When orthorhombic Si₂GeO₆ (space group Ima2) is calculated with r²SCAN (remark: doubtful: the cell and its end members may not have kept one structure), the energy of mixing ΔE_mix (reference states: SiO₂ and GeO₂, both in space group Ibam) is 2.933 meV per atom. We ran r²SCAN on SiGe5O12 (space group Cm) (remark: doubtful: the cell and its end members may not have kept one structure) and found that its energy of mixing ΔE_mix (reference states: SiO₂ and GeO₂, both in space group Ibam) is 4.684 meV per atom.